Simulation summary

hydrogen-passivated silicon (001) surface with 2×1 periodicity, reaction H* + H* → H2(g) (recombinative desorption; both atoms leave one Si atom) with both atoms from the first of two neighbouring top atoms that aren't dimerised (SiH-H and SiH-H), 2.36 nm² surface cell | transition-state theory on r²SCAN+rVV10 (remark: this method missed its lab check on barriers) | log10 of the rate constant in s⁻¹ at 400 °C: -0.6 | log10 of the rate constant in s⁻¹ at 600 °C: 2.7 | log10 of the rate constant in s⁻¹ at 800 °C: 4.8 | log10 of the rate constant in s⁻¹ at 1000 °C: 6.2
low-cristobalite SiO2(101) carrying 4.9 single (Q³) SiOH groups per 100 Å², reaction O-GaMe2* + NH2 → O-GaMe(CH2)* + NH3 (hydrogen abstraction by a radical; following O-H* + GaMe3 → O-GaMe2* + CH4; the grafted Ga is bonded to one O and one OH of the surface), 1.63 nm² supercell | transition-state theory on HSE06-D3(BJ)//r²SCAN+rVV10 (remark: not checked against measurements; a lower path may exist; depends by tenths of an eV on whether the radical is hydrogen-bonded; depends on whether the radical takes a hydrogen bond) | log_10 k(300 °C) for barrier crossing by the adsorbed reactant (k in s⁻¹): 7.1 | log_10 k(400 °C) for barrier crossing by the adsorbed reactant (k in s⁻¹): 7.9
Ge monolayer on Si(001)-(2×1), bare except at the reaction site, reaction C2H5* → H* + C2H4(g) (β-hydride elimination; the group's β H atom goes to a surface Ge atom that is two bonds from its site) at the two atoms of one dimer (Ge-C2H5 and Ge-H), 2.36 nm² surface cell | transition-state theory on rev-vdW-DF2//r²SCAN+rVV10 (remark: not checked against measurements; a spin crossing wasn't calculated; a state with two lone dangling bonds may have a lower, spin-polarized form; the products lie above the transition state) | log10 of the rate constant in s⁻¹ at 400 °C: 1.7 | log10 of the rate constant in s⁻¹ at 600 °C: 4.4 | log10 of the rate constant in s⁻¹ at 800 °C: 6.1 | log10 of the rate constant in s⁻¹ at 1000 °C: 7.3
β-Si3N4(0001) with 6.0 NH2 and 6.0 NH per nm², reaction N-H* + WF6 → N-WF5* + HF (first ligand exchange), 1.50 nm² cell | transition-state theory on r²SCAN+rVV10 (remark: this method missed its lab check on barriers; other bonds change too) | base-10 logarithm of the rate constant (s⁻¹) at 400 °C, with the adsorbed state as the initial state: 6.0
amorphous InGaZnO4 with 6.9 OH per nm², reaction O-H* + O-W(NtBu)2(NMe2)* → (O)2W(NtBu)2* + HNMe2 (later ligand exchange; following O-H* + W(NtBu)2(NMe2)2 → O-W(NtBu)2(NMe2)* + HNMe2; the grafted W is bonded to one O and one OH of the surface), 1.16 nm² cell | transition-state theory on r²SCAN+rVV10 (remark: this method missed its lab check on barriers; one patch of a glass that a learned potential made) | log10 of the rate constant in s⁻¹ at 100 °C: 0.3 | log10 of the rate constant in s⁻¹ at 200 °C: 2.9 | log10 of the rate constant in s⁻¹ at 300 °C: 4.6 | log10 of the rate constant in s⁻¹ at 400 °C: 5.8
otherwise H-covered 4H-SiC(11-20), reaction NH2* → NH* + H* (decomposition of an adsorbed fragment; the group's H moves to a surface C atom that is bonded to its site) at two bonded surface atoms (Si-NH2 and bare C), 1.07 nm² cell | transition-state theory on rev-vdW-DF2//r²SCAN+rVV10 (remark: r2SCAN+rVV10 missed its lab check on barriers) | log10 of the rate constant in s⁻¹ at 1100 °C: 5.6 | log10 of the rate constant in s⁻¹ at 1350 °C: 6.7 | log10 of the rate constant in s⁻¹ at 1600 °C: 7.5
H-covered Ge0.875Sn0.125(001)-(2×1) under −1.9% epitaxial strain, commensurate with Ge, reaction H* + H* → H2(g) (recombinative desorption) at the two atoms of one dimer (Ge-H and Ge-H), 2.56 nm² surface cell | transition-state theory on r²SCAN+rVV10 (remark: this method missed its lab check on barriers; one random arrangement of the alloy) | log10 of the rate constant in s⁻¹ at 300 °C: -3.7 | log10 of the rate constant in s⁻¹ at 400 °C: -1.1 | log10 of the rate constant in s⁻¹ at 500 °C: 0.8